First-principles data

vacancy-ordered double perovskite rubidium hexachlorozirconate (No. 225) by HSE06 hybrid DFT → calculated widest gap near the Fermi level 4.903 eV, calculated gap between filled and empty levels 4.903 eV